We ran r²SCAN on InYSi in No. 63 (remark: metallic, and in good metals electrons carry most of the heat) and found that its bulk over shear modulus is 3.10, its longitudinal sound speed is 4.24 km/s, its transverse sound speed is 2.01 km/s, its mean sound speed is 2.26 km/s, its Debye temperature is 238 K and its minimum lattice thermal conductivity is 0.57 W/(m K).